Formula	Space group	Functional	Remark	Result
Bi2InTeSe3Cl	Cm	PBEsol+D3	-	volume per atom 27 Å³ per atom
NaBaHgAs	F-43m	PET-OMAD-S (machine-learned potential)	-	volume per atom 28 Å³ per atom
In5AlAs2Sb4	P3m1	PBEsol	without LO-TO splitting	maximum zone-center phonon frequency (no LO-TO splitting) 334 1/cm
Ti3Zn2In	P4/mmm	MACE-MPA-0 (machine-learned potential)	-	bulk modulus B0 106 GPa